Computed values

DFT-r2SCAN run on Mg-Au-Ga compound Mg₃Au₃Ga₈ [Immm] finished: Im ε_inter at ħω = 0.5 eV = 59, Im ε_inter at ħω = 0.75 eV = 43, Im ε_inter at ħω = 1 eV = 52, Im ε_inter at ħω = 1.25 eV = 65, Im ε_inter at ħω = 1.5 eV = 55, Im ε_inter at ħω = 2 eV = 35